Simulation summary

At the DFT-PBEsol level, CaYPd₅Ge₂ (space group P4/mmm, #123) shows a density of states N(E) averaged over approximately EF ± 0.4 eV of 0.479 states/eV per atom.